Simulation summary

* orthorhombic SrPbI₄ (Pmc2₁): r2SCAN+rVV10 formation energy per atom -1.30 eV atom⁻¹